Computed values

compound; space group; system; method; volume per atom [Å^3/atom]
Cs3PS3; R3m; -; r²SCAN; 34.4
Sc6TaO12; R-3; -; MACE-MPA-0 (machine-learned potential); 11.8
Cu2ZnCl4; I-42m; -; PBEsol+D3; 19.9
Sr2TiRuO6; I4/m; under 20 GPa; r²SCAN; 11.0
Tl2Na2TiTe4; C222; -; PET-MAD-S 1.6 (machine-learned potential); 42.0
Li2ZnGeTe2Se2; P1; -; vdW-DF-C09; 26.6
YSc2InN4; I4/mmm; -; PBEsol; 12.4
calcium disulfide (CaS2); C2/c; -; PBEsol; 21.4
TiNbMoZn; P4mm; uniaxial strain ε = -1% along [001]; PBEsol; 15.5
Mg3ScAg4; P4/mmm; -; HSE06; 19.0
Ge3Si5; P-4m2; (110)-plane biaxial strain: +1.2%; PET-OMat-S (machine-learned potential); 21.9
GaAlN2; Cm; uniaxial strain ε = +2.25% along [100]; SevenNet-l3i5 (machine-learned potential); 11.3
GeSb2Se4; R-3m; at 1.5 GPa; LDA; 23.6
Mg4ZnSe5; R3m; under 6 GPa; PET-MAD-S 1.6 (machine-learned potential); 23.2
SnGeSi8; R3m; -; PBEsol; 21.5
Co2AlGe2; P-3m1; (0001)-plane biaxial strain: -2%; vdW-DF2; 14.6